tetragonal GaGeO6Ru in P4_2nm, No. 102 / r2SCAN / magnetic moment 0.00 μB/atom
cubic CoFe2Pd in Fm-3m, No. 225 / r2SCAN / magnetic moment 2.15 μB/atom
monoclinic InO3Sc in C2/m, No. 12 / r2SCAN / magnetic moment 0.00 μB/atom
manganosite (manganese(II) oxide) / HSE06 / magnetic moment 0.00 μB/atom
orthorhombic Br3HMn4Te2 in P222_1, No. 17 / r2SCAN+rVV10 / magnetic moment 0.00 μB/atom
tetragonal Mn3Zn in P4/mmm, No. 123 / r2SCAN / magnetic moment 0.94 μB/atom
rhombohedral B3PtZr3 in R-3m, No. 166 / r2SCAN / magnetic moment 0.00 μB/atom
Co3Ga in P63/mmc / r2SCAN / magnetic moment 1.25 μB/atom
cubic MoTi in Pm-3m, No. 221 / r2SCAN / magnetic moment 0.00 μB/atom
monoclinic Sb4Sr5V in C2, No. 5 / r2SCAN / magnetic moment 0.00 μB/atom
trigonal Ag3GaO4Pd in P31m, No. 157 / r2SCAN (remark: the magnetic order is undecided) / magnetic moment 0.04 μB/atom
monoclinic CaMg12O18V5 in Cm, No. 8 / r2SCAN+U / magnetic moment 0.00 μB/atom